DFT results

HfZrO4 (space group Pc), Rh on Hf's site, an ordered alloy, in its lowest form at each charge; DFT (r2SCAN) (remark: not checked against measurements); relaxation volume (charge +1, Fermi level at the valence band top): 0.6 Å³; relaxation volume (charge +1, Fermi level at the conduction band bottom): 2.7 Å³
a-InGaZnO₄ (cooling rate 3 K/ps), Ga atom (bonded to 5 O; 2.14 Å from the defect) at an O vacancy holding one H (charge +1; as H on metal; the missing O was bonded to 3 Ga; nearest metals Ga at 1.6 Å, Ga at 2.1 Å, Ga at 2.7 Å, Ga at 2.8 Å and In at 3.3 Å); DFT (r2SCAN) (remark: such values missed their lab check; a learned potential made the glass; includes a lasting rearrangement of the glass); quadrupole coupling C_Q of ⁷¹Ga: -23.9 MHz; field-gradient asymmetry η: 0.66
chlorine-terminated Si(110) surface, reaction SiCl2(g) + Cl* → SiCl3* (insertion in a surface bond) at a surface Si atom, 1.25 nm² supercell; rev-vdW-DF2//r²SCAN+rVV10 (remark: not checked against measurements; includes the strain of a crowded layer); activation barrier (from the adsorbed state): 1.19 eV; transition-state energy (relative to the separated reactants): 0.86 eV; reverse barrier: 1.63 eV; overall barrier (largest rise from any state to a later one): 1.19 eV
an adlayer of OH on Si-terminated PtSi(011) (axes b < a < c), 1.58 nm² cell; optB88-vdW//rev-vdW-DF2 (remark: not checked against measurements; lies above a mixture of thinner and denser layers in rev-vdW-DF2); mean formation energy per adsorbate (2.5 per nm², against H2O(g) and H2(g)): -1.55 eV